First-principles data

r²SCAN gives SrSeF (Immm) a visible light transmission (VLT) through a 10 nm film of 75 %.
r²SCAN+U predicts that RbMo(SO4)2 (P-3) (T = 300 K) has a percent of heat-carrying phonon scattering due to four-phonon processes of 19 and a percentage of κ_lat carried by phonon coherences of 14.
r²SCAN+rVV10 predicts that I41md NbAs(001) on Pnma BaI2(100) (remark: this method failed a lab check: work of separation) has a work of separation W_sep of 0.24 J/m2.
r²SCAN predicts that Ca6N3Se (P2_1/m) has an electron effective mass along b of 1.1 m_0, an effective electron mass at 5° to the a direction of 1.3 m_0 and a conduction-band effective mass at 5° from the normal to the (001) plane of 3.8 m_0.